Simulation summary

Q: What does GGA-PBEsol give for a film with its surfaces parallel to the (001) planes of PdCo (about 9 Å thick ({311} on the underlying cubic axes))?
A: The net magnetization is 1.13 Bohr magnetons per atom.

Q: What does GGA-PBEsol give for CrMgO4(110) (space group #141) (7.0 Å film) (remark: doubtful)?
A: The E_surf is 0.62 J m⁻².

Q: What does GGA-PBEsol give for C substituting for N (site 4 of 4) in GeSi2N4 (space group Cc) (1 in 16)?
A: The cell spin magnetic moment is 1 μB and the maximum spin magnetic moment on a single atom is 0.365 μB.

Task: estimate the GGA-PBEsol result for the (110) surface of alpha-CsCl (space group Pm-3m) (5.8 Å film).
Answer: E_surf 0.16 J m⁻²

Q: What does LDA give for Sn_P (next to 3 Al and 1 In) in ordered In0.25Al0.75P0.5As0.5 (space group #6) (under +2.4% of biaxial strain in the (001) plane ({0001} on the underlying hexagonal axes), 1 in 8) (remark: doubtful: it includes the strain energy of another functional's geometry)?
A: The energy of substitution is 1.78 eV.

Task: estimate the GGA-PBE result for neutral Si_Li (13-fold site) in Li2Si (space group #166) (24-atom cell).
Answer: average DOS within approximately ±0.4 eV of the Fermi level 0.229 states/eV per atom

Q: What does r²SCAN give for rutile HfO2(001) (space group #136) (9.7 Å film)?
A: The E_surf is 1.95 J m⁻².

Task: estimate the optB88-vdW result for neutral W_Nb in WNbS4 (space group #187) (24-atom cell, from the pure elements) (remark: doubtful: it includes the strain energy of another functional's geometry).
Answer: defect formation energy 0.40 eV